vanadium ruthenium iridium oxide VRu2IrO8 (space group Cmm2)
functional: PET-OMat-S (machine-learned potential)
lowest optical phonon frequency at Γ (imaginary shown as negative): 180.5 cm⁻¹

CdGeN2 (space group P3m1)
functional: PBE
lowest optical phonon frequency at Γ (imaginary shown as negative): 83.98 cm⁻¹

Zn4GeSiO8 (space group I-4)
functional: PBE
lowest optical phonon frequency at Γ (imaginary shown as negative): 95.73 cm⁻¹

WNbCrN3 (space group Imm2)
functional: SevenNet-0 (machine-learned potential)
lowest optical phonon frequency at Γ (imaginary shown as negative): -78.20 cm⁻¹